amorphous InGaZnO4 of low density (4.75 g/cm³), O atom (neighbours Ga at 1.83 Å (which has 4 O), Zn at 1.86 Å (3 O), Ga at 1.92 Å (3 O); 2.27 Å from the defect) at an O vacancy (charge 0; the missing O was bonded to 1 In, 1 Ga and 1 Zn; nearest metals Ga at 1.5 Å, In at 1.9 Å, Zn at 2.2 Å, Ga at 3.3 Å and Ga at 3.4 Å) by r2SCAN ΔSCF (remark: not checked against measurements; a learned potential made the glass) => oxygen 1s core-level binding energy minus its mean value in the film without defects 0.20 eV